Within r²SCAN+rVV10, the (11-26) Zr3N2 surface (R-3c) is found to have a surface energy of 2.45 J m-2.

The (010) surface of Bi3ScMo2O12 (C2/c) was studied in r²SCAN, where its surface energy equals 0.61 J m-2.

Within r²SCAN, the (023) Pd5Ge surface (C2/m) is found to have a surface energy of 1.42 J m-2.

the (10-17) PbTiB2O6 surface (R-3) was studied in r²SCAN, where its surface energy equals 0.55 J m-2.

the (100) GaFe7 surface (I4/mmm) was studied in r²SCAN, where its surface energy equals 2.33 J m-2.

The (0001) surface of BaAl2Sb2O7 (R32) was studied in r²SCAN, where its surface energy equals 0.65 J m-2.

the (100) Ni3Ta2S8 surface (Pbam) (non-spin-polarized) was studied in r²SCAN, where its surface energy equals 0.24 J m-2.

Within r²SCAN, the (0001) hexagonal Co2Ge surface (P63/mmc) (remark: perhaps lowered by a distortion) is found to have a surface energy of 1.24 J m-2.

the (10-1) Cu5Pd4Sb surface (P-1) was studied in r²SCAN, where its surface energy equals 1.38 J m-2.

Within r²SCAN+rVV10, the (118) Cu2BaKTe4 surface (I4mm) is found to have a surface energy of 0.46 J m-2.

Within r²SCAN, the (10-10) Zn3Au2Y surface (P6/mmm) is found to have a surface energy of 1.24 J m-2.

Within r²SCAN, the (310) surface of HgMn2Te4 (Fd-3m) is found to have a surface energy of 0.35 J m-2.

Within r²SCAN+rVV10, the (011) PbLiP3O9 surface (P-1) is found to have a surface energy of 0.47 J m-2.

the (001) Rb2Sb4S7 surface (P21/c) was studied in r²SCAN, where its surface energy equals 0.16 J m-2.

Within r²SCAN, the (10-1) surface of CrCo3As4 (Pm) is found to have a surface energy of 1.11 J m-2.

Within r²SCAN+rVV10, the (31-2) surface of X2-Y2SiO5 (C2/c) (remark: perhaps lowered by a distortion) is found to have a surface energy of 1.49 J m-2.